DFT results

Ni4AgCuSnSb in I-4m2, No. 119 by DFT (r2SCAN) (remark: doubtful: it includes the strain energy of another functional's geometry) -> ΔH_mix relative to Ni4AgCuSn2 (P4/mmm) and Ni4AgCuSb2 (P4/mmm) -7.127 meV per atom